Formula & Space group & Case & Theory & Work function [eV] \\
\hline
LiPd$_{2}$Al & I4/mmm & (112) slab & r²SCAN & 4.16 \\